{"formula": "orthorhombic ordered W0.5Mo0.5O3", "sg": "Imma", "case": "under uniaxial strain of +1.5% in the [010] direction", "xc": "PBEsol", "E_strain [meV atom⁻¹]": 4.237, "stress along the uniaxial loading direction (positive for tension) [GPa]": 6.903}